First-principles data

Ta2RhAl5 (P4/mmm) by PBE -> average DOS within approximately ±0.2 eV of the Fermi level 0.592 states/eV per atom